Computed values

crystal  space group  case  functional  result
Mo1 S2  -  ultrathin sheet, strained +1% along both in-plane axes  DFT (r2SCAN)  electron work function 6.03 eV
tetragonal Ba1 Mn1 Sb2  I-4m2, #119  8 GPa  DFT (r2SCAN)  cell parameter a 4.301 angstrom; unit cell dimension c 23.12 angstrom; ρ<sub>calc</sub> 6.767 g cm⁻³; mean distance to the closest neighbouring atom 2.953 angstrom